First-principles data

r2SCAN+rVV10 predicts that the etch step (*Si)2(*SiF)SiF + HF(g) → (*Si)(*SiF)SiF2 + *SiH (HF breaking the Si-Si back bond; doped with P; P in place of a subsurface Si, two bonds from the site) on Si(100)-(2×1), with one F on each dimer atom (1.18 nm² cell) (remark: this method missed its lab check on barriers; a state is metallic, and so sensitive to the k-mesh; for very heavy doping, and the dopant's effect is uncertain by about 0.1 eV) has an intrinsic activation barrier (referenced to the adsorbed reactants) of 1.64 eV, an E(TS) − E(separated reactants) of 1.18 eV and a backward barrier of 1.84 eV.

ωB97M-V//r2SCAN+rVV10 predicts that the reaction O-AlMe(OiPr)* + H → O-AlMe(OCMe2)* + H2 (hydrogen abstraction by a radical; following O-H* + AlMe2(OiPr) → O-AlMe(OiPr)* + CH4; the grafted Al is bonded to one O and one OH of the surface) on α-cristobalite SiO2(101) with single silanols (one OH per surface Si) at 4.9 per nm² (1.63 nm² surface cell) (remark: not checked against measurements) has a transition-state energy relative to the adsorbed state of 0.04 eV, an apparent activation energy (TS relative to the separated reactants) of 0.21 eV, an Eb,rev referenced to the adsorbed products of 0.64 eV and an Ea,overall incl. desorption (largest energy increase from any state to a later one) of 0.21 eV.